DFT results

Within WC, the (001) surface of TiAl2 (I41/amd) (18.1 Å film) is found to have a vacuum work function of 4.3 eV.
Within MS0, V_Ni⁰ in Mo-Pt-Ni compound MoPtNi₄ (F-43m, no. 216) (24-atom simulation cell) is found to have a near-Fermi-level density of states (DOS, window half-width ≈ 0.4 eV) of 0.909 states/eV per atom.
Within r2SCAN+SOC, the (10-11) facet of Ta-W-Mo compound Ta₂W₂Mo (R-3m, no. 166) (t_film = 11.3 Å) is found to have a surface energy per unit area of 3.7 J m-2.
Within DFT-PBEsol, a neutral In vacancy in Zr5In3 (P63/mcm) (32-atom cell, In-rich) is found to have a formation energy of 2.7 eV.
Within r2SCAN+SOC, Zr₄ZnGaC₂ (zirconium zinc gallium carbide) (P-6m2, no. 187) is found to have a near-Fermi-level density of states (DOS, window half-width ≈ 0.2 eV) of 0.557 states/eV per atom.
Within DFT-PBEsol, Csᵢ⁰ in Cs₅HF₄ (I4/m, no. 87) (30-atom simulation cell) is found to have a maximum change in position of a host atom of 1.012 Å.
Within DFT-PBEsol, the (100) facet of Cd₃Zn₃S₄Se₂ (C2, no. 5) (t_film = 18.1 Å) is found to have an IP of 5.9 eV.
Mg substituting for Hg in RhHg2 (P4/mmm) (1 in 16) was studied in MACE-MPA-0 (machine-learned potential), where its ΔE_sub equals -0.9 eV.
Within MS2, SrYLuF₈ (strontium yttrium lutetium fluoride) (C2, no. 5) (remark: doubtful: it includes the strain energy of another functional's geometry) is found to have a ΔE_mix vs. C2/m SrY₂F₈ and C2/m SrLu₂F₈ of 0.643 meV atom⁻¹.
Within DFT-PBEsol, Sb_S (next to 1 Mg and 3 Zn) in MgZn₂S₃ (magnesium zinc sulfide) (Pmn2₁, no. 31) (1 out of 12) (remark: doubtful) is found to have a net spin magnetization integrated over the cell of 0.333 Bohr magnetons and a largest single-site spin moment (m_max) of 0.076 Bohr magnetons.
Within MGGAC, Sn2BO3Cl (P321) is found to have a computed VBM–CBM gap of 3.2 eV.
Within N12, BaSrMgS₂I₂ (I4mm, no. 107) is found to have a B_0 of 32 GPa.